[PBEsol] tetragonal MnGaSn [I4/mmm], spins alternating (110) planes: volume = 17.1 Å³ per atom
[r2SCAN] zinc-blende ZnO, +3.38% shear strain between [110] and [001]: calculated band gap = 1.09 eV [experiment: unstrained ZnO (zinc blende, F-43m): band gap = 3.27 eV]
[SevenNet-l3i5 (machine-learned potential)] orthorhombic Rh2NiCuAl4 [Amm2], at 5 GPa: volume = 12.8 Å³ per atom
[WC] tetragonal Pb2Lu2O5 [P4/mmm]: volume = 16.0 Å³ per atom
[LDA] tetragonal RbKZrCl6 [I-4]: calculated smallest direct gap = 3.535 eV
[PET-OMat-S (machine-learned potential)] Co2Ni2SnSi [Pmc21]: volume = 12.4 Å³ per atom
[PBEsol] Zn3InAlSe6 [R3]: bulk modulus = 43 GPa
[PBEsol] monoclinic Sr2CuAuO4 [C2/m] (remark: without LO-TO splitting): top optical phonon = 621 cm⁻¹
[PBEsol] PtCuAsO [P4/nmm] (remark: doubtful): density of states within about 0.2 eV of the Fermi level = 0.475 states/eV per atom
[r2SCAN] monoclinic La3Au3Al4Ga2 [Cm], +1.8% shear strain between [001] and [010]: density of states within about 0.4 eV of the Fermi level = 0.478 states/eV per atom, energy relative to the unstrained cell = 0.558 meV/atom, shear stress = 0.460 GPa
[r2SCAN0] BaCuPSe4 [I-4], on the lattice of BaCuPS4: calculated smallest direct gap = 3.235 eV
[SCAN] orthorhombic MoCoNi2Si5 [Imm2] (remark: doubtful: it includes the strain energy of another functional's geometry): energy of formation = -0.30 eV per atom
[PET-OMat-S (machine-learned potential)] Ba5Ga [P4/mmm]: bulk modulus = 11 GPa
[HSE06] MgHg2Hf3Ti3Ag3 [Cmm2], -0.5% uniaxial strain along [010]: calculated band gap = 0.00 eV
[GW (G₀W₀@HSE06)] Bi2Si2O7 [C2/m]: calculated band gap = 4.18 eV
[r2SCAN] tetragonal BaZrN2 [I-42d]: elastic constant C13 = 72.16 GPa, elastic constant C33 = 77.29 GPa, elastic constant C44 = 38.68 GPa, Poisson's ratio (Hill average) = 0.344, longitudinal speed of sound in a polycrystal = 4.790 km/s, transverse speed of sound in a polycrystal = 2.335 km/s